First-principles data

Ga5PAs4 in I-4m2, -1.6% biaxial strain in the (001) plane / GFN1-xTB (tight binding) (remark: without LO-TO splitting) / highest zone-center phonon: 323 cm⁻¹
CaAgTeI in R-3m / PET-OMat-S+D3(BJ) (machine-learned potential) / bulk modulus: 25 GPa
Cs₂AsNO₆ in Pmm2 / GW (G0W0@HSE06) / calculated band gap: 6.43 eV
strontium hexafluoroplumbate(IV) (SrPbF₆) in P312, lattice parameters set to SrSnF₆ values / DFT-r2SCAN / lowest optical phonon at the zone centre (negative if imaginary): 43.72 cm⁻¹ / mean electronic relative permittivity: 2.185 / long-wavelength refractive index (mean over directions): 1.478 / birefringence (extraordinary less ordinary index): 0.022
Ag₂GeTe₃ in Cm / vdW-DF-cx / density of states within about 0.4 eV of the Fermi level: 0.289 states/eV per atom
Cs₂CdZrO₄ in I-4 / DFT-r2SCAN / volume: 21.8 Å³ per atom
B₂Al₃P₃Sb₂ in R3m / TASK / calculated band gap: 0.00 eV
AgCu₂PS₄ in Pmn2₁, +2.4% uniaxial deformation along [010] / GLLB-SC / calculated band gap: 2.52 eV
MgScSe2 in R-3m / HISS / calculated band gap: 0.00 eV
PtAu₂Zn₃ in P4/mmm, lattice parameters set to NiAu₂Zn₃ values / DFT (LDA) / density of states within about 0.2 eV of the Fermi level: 0.311 states/eV per atom
ZnCuSb₂ in Amm2 / DFT-PBEsol / volume: 21.3 Å³ per atom
Li₂BaCaSb₂ in P-3m1 / optB88-vdW / electron effective mass: 0.35 electron masses